Simulation summary

compound	case	theory	remark	O 1s binding energy shift in the initial-state approximation, relative to the O mean in the pristine film [eV]	initial-state ΔBE(O 1s) vs. the same atom without the defect [eV]
amorphous oxide with a metal composition of In:Ga:Zn = 4:1:1	O atom (bonded to 3 In and 1 Zn; to 2 In and 1 Zn without the defect; 3.87 Å from the defect) at an O vacancy holding two H (charge +2; as one H on metal and a hydroxyl; the missing O was bonded to 3 In and 1 Zn; nearest metals Zn at 1.9 Å, In at 2.1 Å, In at 2.2 Å, In at 2.4 Å and In at 3.6 Å)	r²SCAN	not checked against measurements; a learned potential made the glass; without the cell's charged background, about 0.2 eV higher per unit of positive charge; with the core hole its sign may differ	-0.22	0.23
amorphous In-Ga-Zn oxide (In:Ga:Zn = 2:2:1)	O atom (bonded to 1 Ga and 2 Zn; 3.85 Å from the defect) at interstitial H (charge +1; as a hydroxyl; nearest metals Zn at 2.3 Å, Zn at 2.5 Å, In at 2.7 Å, Ga at 2.9 Å and Ga at 3.0 Å)	r²SCAN	not checked against measurements; a learned potential made the glass; includes a lasting rearrangement of the glass; without the cell's charged background, about 0.2 eV higher per unit of positive charge; with the core hole its sign may differ	-0.07	0.11